DFT results

DFT (PBEsol) run on RuO2 in Pa-3, neutral N interstitial, 24-atom cell finished: largest shift of a host atom = 0.692 Å
DFT (PBEsol) run on Sn2GeSiO8 in C2, neutral Li interstitial, 24-atom cell finished: largest shift of a host atom = 0.394 Å
DFT (PBEsol) run on post-perovskite MgGeO3 in Cmcm, neutral O vacancy (2-fold site), 30-atom cell finished: largest shift of a host atom = 0.249 Å
DFT (PBE) run on LuY3O6 in R3, #146, point defect F(i)^{×}, 30-site supercell finished: largest shift of a host atom = 0.245 Å
r2SCAN meta-GGA run on ZnPt3O6 in Cmmm, #65, point defect H(i)^{×}, 30-site supercell finished: largest shift of a host atom = 0.081 Å
DFT (PBE) run on chalcopyrite GaCuTe2 in I-42d, #122, point defect Te(i)^{×}, 32-site supercell finished: largest shift of a host atom = 1.376 Å
DFT (PBEsol) run on cubic CdSe in F-43m, #216, point defect H(i)^{×}, 32-site supercell finished: largest shift of a host atom = 0.694 Å
DFT (PBE) run on fcc Al, point defect H(i)^{×}, 27-site supercell finished: largest shift of a host atom = 0.104 Å